Simulation summary

wurtzite AlN in P63mc, Ge on Al's site next to Si on Al's site, charge +1, spin 1/2, about Cs symmetry, nucleus: Al with 4 N at 1.88 to 1.90 Å, 3.16 Å from the atom with the most spin, mean of 2 alike | HSE06 (remark: this charge is never the stable one; the isotropic part lacks core polarization) | aluminum-27 A-tensor principal value closest to zero: 11.5 MHz | intermediate-magnitude principal component of A(²⁷Al): 11.8 MHz | ²⁷Al principal hyperfine constant Aii (largest in magnitude): 13.9 MHz
α-aluminium oxide in R-3c, Rh dopant on an Al site (Rh_Al), charge +1, spin 1/2, about C1 symmetry, nucleus: Al with 6 O at 1.83 to 2.01 Å, 2.84 Å from the atom with the most spin | HSE06 (remark: the isotropic part lacks core polarization) | aluminum-27 A-tensor principal value closest to zero: 4.42 MHz | intermediate-magnitude principal component of A(²⁷Al): 4.53 MHz | ²⁷Al principal hyperfine constant Aii (largest in magnitude): 7.60 MHz